First-principles data

- amorphous In-Ga-Zn oxide (In:Ga:Zn = 3:1:1), In atom (neighbours O at 2.04, 2.08, 2.15, 2.32 and 2.37 Å; nearest metal Zn at 3.09 Å; 2.16 Å from the defect) at an O vacancy (charge +2; the missing O was bonded to 4 In; nearest metals In at 2.2 Å, In at 2.4 Å, In at 2.5 Å, In at 2.8 Å and Zn at 3.3 Å): HSE06 on r²SCAN geometries (remark: such values missed their lab check, which had only other elements; a learned potential made the glass; includes a lasting rearrangement of the glass) C_Q (e²qQ/h) of ¹¹⁵In -329 MHz, EFG asymmetry parameter η 0.63
- am-In$_{2}$O$_{3}$, In atom (bonded to 6 O at 2.10 to 2.24 Å), quenched structure 7, no defects: r²SCAN with semicore states (remark: such values missed their lab check, which had only other elements; a learned potential made the glass) C_Q (e²qQ/h) of ¹¹⁵In -143 MHz
- amorphous In-Zn oxide (In:Zn = 2:1), In atom (bonded to 6 O at 2.01 to 2.58 Å), defect-free, quenched sample 8: LAK on r²SCAN geometries (remark: such values missed their lab check, which had only other elements; a learned potential made the glass; the sign means little, as η is near 1) C_Q (e²qQ/h) of ¹¹⁵In -339 MHz
- indium gallium oxide (amorphous, 3 In per 1 Ga), In atom (with a share of the trapped electrons; neighbours O at 2.10, 2.13, 2.17 and 2.20 Å; nearest metal Ga at 3.12 Å; 1.85 Å from the defect) at an O vacancy (charge 0; the missing O was bonded to 4 In; nearest metals In at 1.8 Å, In at 2.0 Å, In at 2.4 Å, In at 2.6 Å and In at 3.3 Å): LAK on r²SCAN geometries (remark: such values missed their lab check, which had only other elements; a learned potential made the glass; it may ionize in a larger cell; the sign means little, as η is near 1) C_Q (e²qQ/h) of ¹¹⁵In 251 MHz, EFG asymmetry parameter η 0.76